Calculated properties

Si(110) covered by Mg was studied in r²SCAN with HSE06 band edges, where its n-type Schottky barrier equals 0.478 eV and its p-type Schottky barrier equals 0.641 eV. Experiment gives Mg on Si a Schottky barrier for electrons of 0.4 eV (300 K) and a Schottky barrier for holes of 0.56 eV (single crystal, (111) face, p-type, C-V).